Calculations on intermetallic Zr2CoCu (#225) with DFT (r2SCAN) yield a Re(ε) at 633 nm of -0.85 and an ε2 at 633 nm of 14. Calculations on intermetallic Ir8Cu (#139) with DFT (r2SCAN) yield a Re(ε) at 633 nm of -25 and an ε2 at 633 nm of 39. With DFT (r2SCAN), we obtain for MgZnGa6 (P4/mmm) a Re(ε) at 633 nm of -21 and an ε2 at 633 nm of 38. Calculations on YPtAl3 (I4mm) with DFT (r2SCAN) yield a Re(ε) at 633 nm of -3.0 and an ε2 at 633 nm of 22. Calculations on intermetallic BaCu2Ga3 (#191) with DFT (r2SCAN) yield a Re(ε) at 633 nm of -14 and an ε2 at 633 nm of 19. Calculations on intermetallic In3Ga3Bi (#148) with DFT (r2SCAN) yield a Re(ε) at 633 nm of -35 and an ε2 at 633 nm of 28. With DFT (r2SCAN), we obtain for intermetallic Ca4AgZn (#123) a Re(ε) at 633 nm of -11 and an ε2 at 633 nm of 5.0. Calculations on the nickel zinc antimonide NiZnSb2 (#164) with DFT (r2SCAN) yield a Re(ε) at 633 nm of -14 and an ε2 at 633 nm of 21.